Formula; Symmetry; Case; Method; Remark; Result
Mo3S7TeW; P3m1; +2% equibiaxial strain in (0001); GFN1-xTB (tight binding); -; atomic volume 18.3 Å³/atom
boron antimonide; -; two-dimensional crystal, biaxial in-plane strain ε = -1%; PBE; -; theoretical minimum direct energy gap 0.316 eV
Co6In16RhZr6; Fm-3m; -; PBE; -; atomic volume 19.3 Å³/atom
Sn2CSiO8; C2; -; PBE; doubtful; hole effective mass mh* harmonically averaged over directions 6.064 m0
barium nitridoborate; P212121; -; PBE0@PBE; -; theoretical Eg 4.32 eV
carbon dioxide; P6222; -; r2SCAN; -; average electron effective mass 1.23 m0
Mg2ScTa; Pmm2; +2% (001) biaxial strain, out-of-plane dimension fixed; PBEsol; -; "DOS within ~0.2 eV of EF 0.972 states/eV per atom; strain energy 7.412 meV atom⁻¹; average of the two in-plane principal stresses (tension taken as positive) 2.988 GPa"
Li4Cl3Br; C2/m; -; PBEsol+D3(BJ); doubtful: it includes the strain energy of another functional's geometry; formation enthalpy -1.94 eV per atom
CEr3Tl; Pm-3m; fixed Sc3TlC cell; PBEsol; -; "⟨dNN⟩ 2.438 Å; average distance from the Er site to its 2 nearest neighbors 2.251 Å"
ordered ZnS0.875Se0.125; P3m1; pressure: 20 GPa; HSE06@PBE; -; theoretical minimum direct energy gap 3.556 eV
GePb2Se3; P-3m1; -; LDA; doubtful; "C44 60.17 GPa; polycrystalline Poisson's ratio ν (Hill average) 0.238; longitudinal sound velocity vl (polycrystalline) 3.788 km/s; transverse elastic wave velocity in the polycrystal 2.223 km/s; Debye temperature from elastic wave velocities 251.0 K"
Fe2NiPt; P4/mmm; -; LDA; doubtful: it includes the strain energy of another functional's geometry; formation enthalpy -0.11 eV per atom